Simulation summary

Si(C2O4)3²⁻ (aq), octahedral, singlet, ligand bound by 6 carboxyl O; ligand, in any protonation state: oxalate; ωB97M-V/SMD//B3LYP-D4 with no outer waters; q_IAO(Si): 1.86 e; mean intrinsic atomic orbital charge per oxalate ligand: -1.28 e